Within DFT-PBEsol, Na2HOBr [P21/m] is found to have a volume of 16.5 Å³/atom. Ga2AlBP4 [P-42m] was studied in PET-OMat-S (machine-learned potential), where its volume equals 18.3 Å³/atom. Within rev-vdW-DF2, ZnPdCuSn [I-4m2] is found to have a volume of 16.2 Å³/atom. SrPtO3 [P63mc] was studied in DFT-HSE06, where its volume equals 14.7 Å³/atom. Within r2SCAN0, Na2CN2 [C2/m] is found to have a volume of 12.6 Å³/atom. Within DFT-PBEsol, KNa2Sb [R3m] is found to have a volume of 35.7 Å³/atom. VCu2 [Cmcm] was studied in DFT-HSE06, where its volume equals 12.3 Å³/atom. Within DFT-PBEsol, Y2In2Se [C2/m] is found to have a volume of 24.8 Å³/atom.